Simulation summary

According to PBEsol, a Ge-for-P substitution (GeP) (site 9 of 10) in AlAs2Ga10InP10 in P1, no. 1 (sublattice concentration 1/10) has a substitutional energy of 1.12 eV.
According to PBE, L10 AuPd (remark: doubtful) has a density of electronic states g(E) within roughly 0.4 eV on either side of the Fermi level of 0.697 states/eV per atom.
At the PBE+D3(BJ) level, an I-for-Br substitution (IBr) in zirconium(III) bromide in P63/mcm, no. 193 (16.7% I doping) shows an a-axis length of 6.878 Å, a unit-cell parameter c of 6.222 Å, an average bond length at the dopant site (2 nearest neighbors) of 2.882 Å and a change in average atomic volume of 4.483 %.
At the r2SCAN level, the (100) surface of SiC in Pmma (7.5 Å film) shows a mean distance to the closest neighbouring atom of 1.761 Å, a height difference between the highest and lowest nuclei in the film of 6.276 Å and a minimum distance between any two atoms of 1.516 Å.
At the vdW-DF2 level, a (100)-oriented AsGaNi2 surface in Pmn21, no. 31 (thickness t = 10.4 Å) shows a N(EF) of 0.504 states/eV per atom.
According to HSE06, WMoO6 in P21 has a calculated band gap of 2.29 eV.
At the PBEsol level, Ge3Ni2Pd3V in Amm2, no. 38 shows a formation energy from the elements of -0.34 eV atom⁻¹.
At the LDA level, a (100)-oriented orthorhombic platinum monosilicide surface in Pnma, no. 62 (thickness t = 8.4 Å) shows a WF of 5.18 eV. When PtSi (Pnma) is measured, the work function is 4.97 eV.
According to PBEsol+SOC, C49 titanium disilicide in Cmcm, no. 63 has a density of electronic states g(E) within roughly 0.4 eV on either side of the Fermi level of 0.293 states/eV per atom.
At the LDA level, neutral Li in an interstitial position (Li_{i}) in Mo2SSe7W2 in Cm, no. 8 (periodic cell with 24 atoms) shows a calculated largest Eg near the Fermi energy of 0.726 eV and a calculated highest occupied to lowest unoccupied eigenvalue gap of 0.000 eV.
According to LDA, a (10-10)-oriented Co2NiSi6 surface in P-3m1, no. 164 (thickness t = 9.8 Å) has a density of electronic states g(E) within roughly 0.2 eV on either side of the Fermi level of 0.433 states/eV per atom.
According to vdW-DF, InGa2P2As in Cm has a conduction-band effective mass of 0.07 m_0.
At the PBEsol level, a Pb-for-Al substitution (PbAl) (6-fold site) in Al4O8Sn in C2/m, no. 12 (12.5% Pb doping) shows an a-axis length of 12.04 Å, a cell length b of 3.096 Å, a unit-cell parameter c of 9.516 Å, an average bond length at the dopant site (6 nearest neighbors) of 2.277 Å and a change in average atomic volume of 7.655 %.
At the PBEsol level, C14 zirconium dialuminide in P63/mmc, no. 194 shows a density of electronic states g(E) within roughly 0.4 eV on either side of the Fermi level of 0.381 states/eV per atom.
At the PBE level, the (110) surface of Ba2YNbO6 in Fm-3m (12.0 Å film) shows a surface formation energy of 1.16 J/m2.
At the HSE06 level, a sheet of WSTe in R3m (2 layers) shows a calculated band gap of 0.55 eV.
According to LDA, Al4HfZrC5 in R3m has an a-axis length of 3.302 Å and a unit-cell parameter c of 40.50 Å.
At the WC level, a (001)-oriented Al5Cd surface in P2/m, no. 10 (thickness t = 7.2 Å) (remark: doubtful: it includes the strain energy of another functional's geometry) shows a surface formation energy of 0.89 J/m2.
According to PBE, CGe3 in P3m1, no. 156 has a mean atomic volume of 17.8 Å^3/atom.
According to PBEsol, a Ge-for-As substitution (GeAs) in lautite (AsCuS) (sublattice concentration 1/8) has a substitutional energy of -0.27 eV.
At the r2SCAN level, a Li-for-Au substitution (LiAu) in AuLa in Cmcm, no. 63 (-0.5% biaxial strain in the (001) plane, 1/12 doping) shows a substitutional energy of 2.02 eV.
At the r2SCAN level, Sb substituting for Mg in MgIn2HfO6 in P-3m1 (1 in 4) shows a substitutional energy of 3.93 eV.
At the PBEsol+D3(BJ) level, a (10-10)-oriented wurtzite cadmium(II) telluride surface (thickness t = 16.2 Å) (remark: doubtful: it includes the strain energy of another functional's geometry) shows a surface formation energy of 0.42 J/m2.
According to PET-OMat-S (machine-learned potential), the (110) surface of zinc-blende GaN in F-43m (8.0 Å film) has a surface formation energy of 1.74 J/m2.